First-principles data

K<sub>3</sub>HP<sub>2</sub>O<sub>6</sub>F<sub>2</sub> (space group Cc) by r2SCAN => formation energy -2.5 eV atom⁻¹